| crystal | case | method | remark | core-level O 1s binding-energy shift (relative to its element's mean in the defect-free film) [eV] |
|---|---|---|---|---|
| amorphous InGaZnO4 (cooled at 270 K/ps) | O atom (neighbours Zn at 1.93 Å (which has 4 O), Zn at 1.98 Å (5 O), Ga at 2.07 Å (6 O), In at 2.11 Å (6 O)), defect-free, quenched sample 1 | r2SCAN ΔSCF | not checked against measurements; a learned potential made the glass | 0.56 |